Computed values

| Formula | Symmetry | System | Theory | max. atomic spin moment ms [Bohr magnetons] |
|---|---|---|---|---|
| NaCrHfTe4 | Cm, #8 | spins alternating (110) planes | HISS | 3.493 |